Calculated properties

Formula	Symmetry	Method	Result
AgIn2F7	R-3m, #166	r2SCAN meta-GGA	electron effective mass m_n* (density of states) 0.43 m₀; N_c at 300 K 7e+18 cm⁻³; energy of the next conduction band above the lowest one 1.62 eV; valence-band hole effective mass 16 m₀; density-of-states mass m_d* for holes 25 m₀; valence band effective density of states N_v at 300 K 3.2e+21 cm⁻³
AgCrSnSe3	Cmcm, #63	r2SCAN meta-GGA	electron effective mass m_n* (density of states) 4.2 m₀; N_c at 300 K 2.2e+20 cm⁻³; separation between the lowest conduction band and the next one of the same spin 0.00 eV; valence-band hole effective mass 1.1 m₀; density-of-states mass m_d* for holes 1.5 m₀; valence band effective density of states N_v at 300 K 4.7e+19 cm⁻³
Ca3PuO6	R-3	r2SCAN meta-GGA	electron effective mass m_n* (density of states) 14 m₀; N_c at 300 K 1.3e+21 cm⁻³; separation between the lowest conduction band and the next one of the same spin 0.00 eV; E_CBM(opposite spin) − E_CBM 0.59 eV; valence-band hole effective mass 21 m₀; density-of-states mass m_d* for holes 8.3 m₀
MgMn2SnO6	R3, #146	r2SCAN+U	electron effective mass m_n* (density of states) 3.4 m₀; N_c at 300 K 1.6e+20 cm⁻³; separation between the lowest conduction band and the next one of the same spin 0.35 eV; E_CBM(opposite spin) − E_CBM 1.33 eV; valence-band hole effective mass 1.4 m₀; density-of-states mass m_d* for holes 2.4 m₀
C15H9N	Fdd2	r2SCAN+rVV10	electron effective mass m_n* (density of states) 3.6 m₀; N_c at 300 K 1.7e+20 cm⁻³; energy of the next conduction band above the lowest one 0.00 eV; valence-band hole effective mass 1.0 m₀; density-of-states mass m_d* for holes 3.6 m₀; valence band effective density of states N_v at 300 K 1.7e+20 cm⁻³
C10H12N2O6S2	P21/c	r2SCAN+rVV10	electron effective mass m_n* (density of states) 3.4 m₀; N_c at 300 K 1.5e+20 cm⁻³; energy of the next conduction band above the lowest one 0.08 eV; valence-band hole effective mass 2.0 m₀; density-of-states mass m_d* for holes 3.0 m₀; valence band effective density of states N_v at 300 K 1.3e+20 cm⁻³
Na3CeBr6	C2, #5	r2SCAN+U	electron effective mass m_n* (density of states) 35 m₀; N_c at 300 K 5.1e+21 cm⁻³; separation between the lowest conduction band and the next one of the same spin 0.00 eV; E_CBM(opposite spin) − E_CBM 0.85 eV; density-of-states mass m_d* for holes 24 m₀; valence band effective density of states N_v at 300 K 2.9e+21 cm⁻³
C7H14Cl2N4O2Zn	P-1	r2SCAN+rVV10	electron effective mass m_n* (density of states) 8.9 m₀; N_c at 300 K 6.7e+20 cm⁻³; energy of the next conduction band above the lowest one 0.00 eV; valence-band hole effective mass 33 m₀; density-of-states mass m_d* for holes 13 m₀; valence band effective density of states N_v at 300 K 1.2e+21 cm⁻³
GaAlTe2	P-6m2, #187	r2SCAN+rVV10	electron effective mass m_n* (density of states) 1.0 m₀; N_c at 300 K 2.6e+19 cm⁻³; energy of the next conduction band above the lowest one 0.25 eV; valence-band hole effective mass 0.35 m₀; density-of-states mass m_d* for holes 0.56 m₀; valence band effective density of states N_v at 300 K 1.1e+19 cm⁻³
K2ZrTiO5	Cmc21, #36	r2SCAN meta-GGA	electron effective mass m_n* (density of states) 11 m₀; N_c at 300 K 9.7e+20 cm⁻³; energy of the next conduction band above the lowest one 0.00 eV; valence-band hole effective mass 8.7 m₀; density-of-states mass m_d* for holes 14 m₀; valence band effective density of states N_v at 300 K 1.3e+21 cm⁻³
C23H18Ag2N12	P1, #1	r2SCAN+rVV10	electron effective mass m_n* (density of states) 18 m₀; N_c at 300 K 1.9e+21 cm⁻³; energy of the next conduction band above the lowest one 0.01 eV; valence-band hole effective mass 8.6 m₀; density-of-states mass m_d* for holes 7.0 m₀; valence band effective density of states N_v at 300 K 4.6e+20 cm⁻³
CaLaCoFeO6	Pc	r2SCAN+U	electron effective mass m_n* (density of states) 1.9 m₀; N_c at 300 K 6.4e+19 cm⁻³; separation between the lowest conduction band and the next one of the same spin 0.00 eV; E_CBM(opposite spin) − E_CBM 0.47 eV; valence-band hole effective mass 0.61 m₀; density-of-states mass m_d* for holes 1.3 m₀
C6H14N4S2	P-1, #2	r2SCAN+rVV10	electron effective mass m_n* (density of states) 8.6 m₀; N_c at 300 K 6.3e+20 cm⁻³; energy of the next conduction band above the lowest one 0.00 eV; density-of-states mass m_d* for holes 19 m₀; valence band effective density of states N_v at 300 K 2.1e+21 cm⁻³; energy spacing of the two uppermost valence bands 0.03 eV
HfAs8O18	C2/c, #15	r2SCAN meta-GGA	electron effective mass m_n* (density of states) 3.2 m₀; N_c at 300 K 1.4e+20 cm⁻³; energy of the next conduction band above the lowest one 0.00 eV; valence-band hole effective mass 2.3 m₀; density-of-states mass m_d* for holes 2.3 m₀; valence band effective density of states N_v at 300 K 8.5e+19 cm⁻³
Ca2CuZn2As3	P63/mmc, #194	r2SCAN meta-GGA	electron effective mass m_n* (density of states) 0.57 m₀; N_c at 300 K 1.1e+19 cm⁻³; energy of the next conduction band above the lowest one 0.00 eV; valence-band hole effective mass 0.29 m₀; density-of-states mass m_d* for holes 0.58 m₀; valence band effective density of states N_v at 300 K 1.1e+19 cm⁻³
TbAl3Cl12	P3112, #151	r2SCAN+rVV10	electron effective mass m_n* (density of states) 13 m₀; N_c at 300 K 1.1e+21 cm⁻³; energy of the next conduction band above the lowest one 0.00 eV; valence-band hole effective mass 43 m₀; density-of-states mass m_d* for holes 14 m₀; valence band effective density of states N_v at 300 K 1.4e+21 cm⁻³